Calculated properties

cubic caesium germanium bromide by GLLB-SC => directionally averaged hole effective mass (harmonic mean) 0.086 mₑ
Sn4SiC3 (P3m1, no. 156) by LDA (remark: doubtful: it includes the strain energy of another functional's geometry) => E_f 0.96 eV/atom
TaSTe (R3m, no. 160) by PBE+D3(BJ) => mean density of states in a window of roughly ±0.2 eV centred on EF 0.964 states/eV per atom, avg. Fermi velocity vF 2.211 10⁵ m/s
HfCrTiN3 (P3m1, no. 156) by PBE (remark: not the ground state; doubtful: it includes the strain energy of another functional's geometry) => E_f -1.46 eV/atom
WTiO4 (Cmmm), at 8 GPa by PBEsol => mean atomic volume 10.4 Å3/atom
TiVI6 (P-31m, no. 162) by PBE+D3(BJ) => mean atomic volume 34.0 Å3/atom
Na2PtZn (P4/mmm, no. 123) by SevenNet-l3i5 (machine-learned potential) => E_f -0.04 eV/atom
TiTaN2 (P-6m2, no. 187), at 2 GPa by SCAN => calculated energy gap 0.00 eV